DFT results

## cubic TaN(100), initially unterminated, after 7.8 N/nm² were exchanged for 2 O each, 0.77 nm² cell
r2SCAN+rVV10 results
remark: a rebuilt layer, which a real surface needn't reach; from a provisional projection; r2SCAN+rVV10's magnetism here may be an artefact; the slab may be too thin; the starting surface has a lower form
average ICOHP of the intact Ta–N back bonds before surface modification (lifted surface Ta bonded to 3 added O): -3.95 eV
post-modification average ICOHP of the intact back-bonds to N from a raised surface Ta coordinated to 3 added O: -7.70 eV

## 3C-SiC, palladium interstitial migration, path: the lowest for long-range travel, charge +1
DFT-HSE06 results
remark: not checked against measurements
ΔP_min, lowest principal value of the transition-state elastic dipole tensor less the orientational average of the ground-state one (P > 0 for expansion): -8.9 eV
middle principal value of the elastic dipole difference between the transition state and the orientational average of the ground state, positive for expansion: -4.1 eV
largest principal value of the saddle-point elastic dipole tensor relative to the orientationally averaged ground-state dipole tensor (positive for lattice expansion): 15.9 eV

## cubic Ni₃Si (Pm3̄m, cubic), titanium interstitial migration
DFT-r2SCAN results
remark: not checked against measurements
activation energy for migration in three dimensions: 1.52 eV
solution energy at the highest saddle point, relative to bulk Ti: 4.71 eV
relative energy of the true interstitial configuration, referenced to the most stable configuration with the atom on a host site: 1.39 eV
migration barrier for purely interstitial diffusion, without occupying a host lattice site: 1.65 eV

## N₂ adsorbed on a Ru(0001) slab already carrying 1.9 chd per nm², 1.59 nm² cell, chd: 1,3-cyclohexadiene
RPBE//rev-vdW-DF2 results
remark: the same calculation in rev-vdW-DF2 missed its lab check on clean surfaces; the clean surface's cell may differ in width
change in E_ads with respect to the pristine surface (positive = less strongly bound): 0.12 eV

## excess Rh atom in non-crystalline Ta₃N₅, Fermi level at mid-gap
r2SCAN+rVV10 on r2SCAN geometries results
remark: not checked against measurements; a learned potential made the glass
lowest-energy charge state: 3 e

## transition state for F diffusion into Si-terminated IrSi(011), axes b < a < c, 1.3 F atoms/nm², between its most stable site up to 2.15 Å deep and that 2.15 to 4.3 Å deep
rev-vdW-DF2 results
remark: a whole plane shifted sideways, so it may depend on the slab's size
maximum atomic displacement d_max in the host: 0.73 angstrom
host-lattice strain energy: 2.87 eV

## CHOH adsorbed on Mo(321) precovered with 7.2 Cl per nm², 1.11 nm² cell
rev-vdW-DF2 results
shortest C–Mo bond length between adsorbate and surface: 2.15 angstrom
shortest O–Mo bond length between adsorbate and surface: 2.22 angstrom
length of the C–H bond in the adsorbed state: 1.10 angstrom
length of the C–O bond in the adsorbed state: 1.47 angstrom
length of the O–H bond in the adsorbed state: 0.98 angstrom

## amorphous In-Ga-Zn oxide (In:Ga:Zn = 4:1:1), O atom (bonded to 3 In; 2.81 Å from the defect) at an O vacancy holding one H (charge -1; as H on metal; the missing O was bonded to 3 In; nearest metals In at 2.0 Å, In at 2.1 Å, In at 2.3 Å, In at 3.1 Å and In at 3.3 Å)
HSE06 on r2SCAN geometries results
remark: such values missed their lab check; a learned potential made the glass; metals trap two of the electrons, and in HSE06 such forms are almost never as stable as charge +1; includes a lasting rearrangement of the glass
¹⁷O C_Q: 4.95 MHz

## Ta (Im-3m), Zr on Ta's site at the ⟨100⟩ edge dislocation, Burgers vector ⟨100⟩, line along ⟨011⟩, glide plane (011), one defect per 9.3 Å of line
DFT-PBEsol results
remark: the same calculation in r2SCAN missed its lab check
dislocation binding energy E_b (E_b > 0 means attraction): 1.23 eV

## MFM capacitor at V = 0 (film: Pca21 HfO₂ (001), both electrodes: HfN (111) with Hf termination), 8 cation planes thick, rock-salt HfN strained to fit the film, abrupt single-domain model, polarization counted from cubic fluorite
PBEsol with a finer k-mesh on r2SCAN+rVV10 geometries results
remark: the same calculation in HSE06 missed its lab check; the electrode is strained by up to 5.8%
n-type Schottky barrier with polarisation pointing away from the interface: 0.92 eV
electron barrier Φ_e at the interface with positive bound polarization charge: 1.62 eV
Schottky barrier for holes Φ_Bp (P away from the contact): 3.50 eV
hole barrier height for polarization directed toward the interface: 2.80 eV

## F/SiO₂(0001) (α-quartz, F coverage 9.7 nm⁻²), etch step (*O)2SiF2 + HF(g) + H2O(g) → (*O)SiF3 + *OH + H2O(g) (HF breaking the Si-O back bond, with H2O as the proton's relay), 1.44 nm² cell
r2SCAN+rVV10 results
remark: not checked against measurements
energy change on co-adsorbing the two unreacted molecules (negative means bound): -0.87 eV
overall reaction energy at the best site identified (reactants and products both separated): -0.44 eV
reaction energy before product desorption (relative to isolated reactants): -0.72 eV

## amorphous gallium zinc oxide with an atomic Ga:Zn ratio of 1:2, Zn atom (with a share of the trapped electrons; neighbours O at 1.98, 2.04 and 2.14 Å; nearest metal Ga at 2.43 Å; 1.54 Å from the defect) at an O vacancy holding one H (charge -1; as H on metal; the missing O was bonded to 1 Ga and 2 Zn; nearest metals Zn at 1.5 Å, Ga at 1.6 Å, Zn at 1.9 Å, Ga at 3.2 Å and Zn at 3.2 Å)
DFT-r2SCAN results
remark: a learned potential made the glass; metals trap two of the electrons, and in HSE06 such forms are almost never as stable as charge +1
defect-induced increase in the s-electron population of the atom's sphere: 0.06

## monoclinic HfO₂, S(O)-V(O) complex, charge -2, on the O site with 3 Hf at 2.04 to 2.14 Å, atom: Hf with 5 O at 2.08 to 2.24 Å and 1 S at 2.41 Å, 2.1 Å from the defect
r2SCAN ΔSCF results
remark: such values missed their lab check, which had only other elements; the frozen core may make Hf's shifts 10 to 20% too large
Hf 4f BE shift due to initial-state effects, relative to the perfect lattice: -0.89 eV

## OH-covered wurtzite ZnO(0001) with 5.6 bridging OH groups per nm², reaction O-SnBr3* + H2O → O-SnBr2(OH)* + HBr (co-reactant's ligand exchange; following O-H* + SnBr4 → O-SnBr3* + HBr; the grafted Sn is bonded to one O and one OH of the surface), 1.08 nm² cell
RPBE//r2SCAN+rVV10 results
remark: not checked against measurements; other bonds change too; the polar slab has an unscreened field; the reference surface relaxed to a lower form
overall reaction energy, from separated reactants to separated products: 0.59 eV

## Rh(acac)(CO)₂_ad → Rh(CH₃C(O)CHC(CH₂)O)(CO)₂_ad + H_ad on rhodium (111) bearing 15.9 preadsorbed Zn per nm², 1.57 nm² cell, acac: acetylacetonate
harmonic transition-state theory on RPBE//rev-vdW-DF2 results
remark: may be too fast, as any rise to the separated fragments isn't counted; the reactant is unbound in this method, so this means little
log10(k_f/s⁻¹) at 200 °C: -8.2
log10(k_f/s⁻¹) at 300 °C: -4.7
log10(k_f/s⁻¹) at 400 °C: -2.2

## surface reaction SiH₂I₂(ads) → SiHI₂(ads) + H(ads) on Co/Si-terminated CoSi(100) initially covered with 8.5 Cl adatoms per nm², 1.17 nm² cell
optB88-vdW//rev-vdW-DF2 results
remark: not checked against measurements; the surface itself rearranges; it may split as it lands; the layer rearranges into a higher form than its reference, and a lower one may exist
surface reaction energy ΔE, each adsorbate in its own cell: 1.63 eV

## bare tetragonal SrTiO3(001), TiO2-ended, ordered monolayer of the thiol C18H38S (R-SH → RS* + H*, R = octadecyl, H* on a surface anion), 3.3 molecules per nm², 1 per cell
optB88-vdW on rev-vdW-DF2 geometries results
remark: this kind of calculation missed its lab check; such changes were mostly too negative
change in work function after coating, taken as the vacuum-level step with band bending neglected: 0.17 eV

## a-HfO₂ on monolayer MoS₂, O atom (bonded to 2 Hf at 1.91 to 1.97 Å with an angle of 122°; 2.3 Å from the defect's centre; 1.2 Å into the amorphous HfO2 from the interface) at an O vacancy (charge +2; 3.1 Å into the amorphous HfO2 from the interface) in a stack
HSE06 on HSE06+D3(BJ) geometries results
remark: one small model of the interface
IAO atomic charge of oxygen in the electronic ground state: -0.72 e

## wurtzite GaN, B(Ga)-Mn(Ga) complex, charge -1, spin 5/2, about C1 symmetry, nucleus: Ga with 4 N at 1.91 to 1.96 Å, 3.25 Å from the atom with the most spin
PBEsol on HSE06 geometries results
nuclear quadrupole coupling constant (NQCC) of gallium-69: -11.4 MHz
Voronoi spin population of the atom: 0.013 electrons

## transition state for Si diffusion into Al-terminated Al₃Ti(110), 1.4 Si atoms/nm², between its most stable site up to 2.15 Å deep and that 2.15 to 5 Å deep
rev-vdW-DF2 results
remark: the saddle leads to a state with a displaced host atom
Δz of Si from the topmost clean-surface atoms (positive outward): -1.85 angstrom
Si–Ti NN distance: 2.46 angstrom
Si–Al NN distance: 2.48 angstrom
Si Bader charge: -1.58 e

## diamond(111), with one H on each top C atom, after replacing 13.7 H per nm² by F, removal of one surface atom as CF2(g), 0.88 nm² cell
RPBE//r2SCAN+rVV10 results
remark: not checked against measurements; an upper bound
energy cost of removal at the easiest site found, with any ligands abstracted from the surface: 6.57 eV

## cubic AlAs (F4̄3m, cubic), primary Al recoil, bonded to 4 As, 144-atom cell at 0 K, kicked about 3° off [-1-1-1], 68° from pointing at a bonded neighbour, on a line that passes 2.1 Å from the As atom 4.2 Å ahead, one trajectory after a recoil of 9.09 eV
r2SCAN molecular dynamics results
kinetic energy of the primary knock-on atom at 405.35 fs: 0.21 eV

## Pt single adatom on one-layer MoS₂, 1.5% biaxial stretch
transition-state theory on rev-vdW-DF2 with r2SCAN+rVV10's prefactor results
remark: the same calculation in r2SCAN+rVV10 missed its lab check on barriers
rate constant k_hop(25 °C) per path, easiest direction: 69 s⁻¹
rate constant k_hop(100 °C) per path, easiest direction: 9400 s⁻¹
rate constant k_hop(250 °C) per path, easiest direction: 2.6e+06 s⁻¹
rate constant k_hop(400 °C) per path, easiest direction: 5.7e+07 s⁻¹

## InGaZnO₄ in the amorphous state, reaction Ga-O + NH3 → Ga-NH2 + H-O of one molecule with one Ga-O bond, at one 1.91 Å bond picked for a low transition state, with the attacked Ga bonded to 5 O, and the leaving O to 2 Ga and 1 In at angles of 104° and 105° to the bond, in the product
r2SCAN+rVV10 results
remark: a learned potential made the glass; other bonds change too
q_Bader(attacked Ga): 1.92 e
AIM charge on the departing oxygen atom: -1.31 e
net Bader charge on the reacting molecule's N: -1.31 e
Bader charge on the transferred H atom: 0.62 e